Computed values

ordered GaTe0.5Se0.5, neutral selenium-on-gallium antisite (next to 1 Ga and 3 Se) in a sheet, 36-atom supercell, referenced to the pure elements by LDA (remark: doubtful: it includes the strain energy of another functional's geometry) => defect formation enthalpy ΔH_f 2.00 eV
ordered Ta0.5Nb0.5C in #166, tungsten substituting for niobium, 1 out of 7 by PBEsol => average DOS within approximately ±0.4 eV of the Fermi level 0.344 states/eV per atom
Cd1 O4 Si1 Zn1 in #24, neutral cadmium-on-silicon antisite, 28-atom supercell, referenced to the pure elements by PBEsol => defect formation enthalpy ΔH_f 10.01 eV
Ge1 O6 Ti2 in #5, (001) surface plane, 17.8 Å thick film by PBE => electron affinity χ 3.64 eV
Zr4MnAl7 in Amm2 by PBEsol => magnetic moment per atom 0.19 μB per atom
Hf1 O4 V1 in #113, (100) surface plane, 9.3 Å thick film by PBEsol => magnetic moment per atom 0.17 μB per atom
ordered SnS1.5Se0.5 in #8 by HSE06@PBE => computed smallest valence-to-conduction band gap at the same k-point 1.990 eV
CdSeO3 in Pnma, N substituting for O (1-fold site), 8.33% N by WC => total spin moment per cell 1 μB, maximum local spin moment 0.680 μB
ordered In0.5Ga0.5AlO3 in #8, lead substituting for indium, 1 out of 4 by r²SCAN+rVV10 => total spin moment per cell 1 μB, maximum local spin moment 0.140 μB
zinc(II) oxide (ZnO), (10-10) film, thickness ≈ 11 Å, Mg substituted for the outermost Zn by HSE06@PBE => computed electronic band gap 2.82 eV
ordered Sn0.25Si1.25Ge0.5C in #156, neutral germanium vacancy (3-fold site), 48-atom supercell, referenced to the pure elements by SevenNet-l3i5 (machine-learned potential) (remark: doubtful: it relaxed to a cell whose proportions differ from the given one's by over 8%) => defect formation enthalpy ΔH_f -0.84 eV
β-InSe in P63/mmc, sheet, 1 layer by PET-MAD-S 1.6+D3(BJ) (machine-learned potential) => formation energy per atom -0.61 eV/atom
TaNb5N6 in Pmm2, neutral N vacancy (site 3 of 4), 24-atom cell, from the pure elements by optB88-vdW (remark: doubtful: it includes the strain energy of another functional's geometry) => defect formation enthalpy ΔH_f 5.28 eV
Ag6 Sc1 Zr1 in #187 by LDA (remark: doubtful: it includes the strain energy of another functional's geometry) => formation energy per atom -0.11 eV/atom
half-Heusler TiPtSn in F-43m, neutral Pt vacancy, 24-atom cell by r2SCAN => mean outward relaxation of the nearest neighbours around the defect -0.102 Å, max. displacement of host atoms 0.160 Å
ordered BiIn0.5Ga0.5O3 in #146, cadmium substituting for bismuth (3-fold site), 1 out of 6 by PBE => lattice constant a 5.686 Å, average bond length at the dopant site (3 nearest neighbors) 2.223 Å, volume change per atom -2.053 %
ordered Ga0.4Al0.6As0.6Sb0.4 in #1, neutral arsenic self-interstitial, 30-atom supercell, referenced to the pure elements by PBE (remark: doubtful: it includes the strain energy of another functional's geometry) => defect formation enthalpy ΔH_f 2.78 eV
Bi1 Ge1 Sb1 Te4, sheet by optB88-vdW => computed widest gap in the density of states around E_F 0.897 eV, computed energy gap between occupied and unoccupied states 0.897 eV
In in Fm-3m, (110) surface, 11.8 Å film by BLYP (remark: doubtful) => average DOS within approximately ±0.2 eV of the Fermi level 0.730 states/eV per atom
silicon dioxide (SiO2) in #70, boron substituting for silicon, 1 out of 12 by LDA => total spin moment per cell 1 μB, maximum local spin moment 0.204 μB
manganese thiophosphate (MnPS3) in #12, sheet, 1-layer by rev-vdW-DF2 (remark: not the ground state) => formation energy per atom -0.40 eV/atom
nisbite (nickel diantimonide), (100) surface plane, 7.8 Å thick film by LDA => average DOS within approximately ±0.2 eV of the Fermi level 0.599 states/eV per atom
C1 Ge1 Sn2 in #160, (11-20) surface plane, 5.8 Å thick film by LDA => E_vac − E_VBM 4.58 eV
Cd2 Sb2 Sr1 in #164, (11-20) surface plane, 7.1 Å thick film by PBEsol => surface energy σ 0.56 J m⁻²
Co1 Fe4 in #139, (001) surface plane, 14.1 Å thick film by PBEsol => average DOS within approximately ±0.2 eV of the Fermi level 1.010 states/eV per atom, maximum local spin moment 2.889 μB
Al2 Cu1 Pt1 in #4, (001) surface plane, 4.8 Å thick film by AM05 => computed electronic band gap 0.00 eV
MgZnO2 in P4/mmm, (110) surface, 6.4 Å film by PBE0@PBE => electron affinity χ 2.81 eV
Ag1 Co2 Cu1 in #187, gold substituting for cobalt (next to 6 Co and 6 Cu), doped with 25% gold by PBEsol => lattice constant a 2.659 Å, c-axis lattice parameter 17.44 Å, average bond length at the dopant site (12 nearest neighbors) 2.704 Å, volume change per atom 7.378 %
WTe2, Sb substituting for W in a sheet, 1 in 12 by PBE => computed energy gap between occupied and unoccupied states 0.000 eV
ordered Mg0.5Cd0.5GaAlO4 in #44, neutral lithium interstitial defect, supercell size: 28 atoms by PBEsol => computed widest gap in the density of states around E_F 2.609 eV, computed energy gap between occupied and unoccupied states 0.000 eV
indium metaphosphate (InP3O9) in #9 by r²SCAN+D3(BJ) (remark: doubtful) => directional harmonic mean hole mass ⟨1/m_h*⟩⁻¹ 3.270 m_0
Hf1 S1 Se1 in #11, sheet, 1-layer by PBE+D3(BJ) => average electron effective mass 0.37 m_0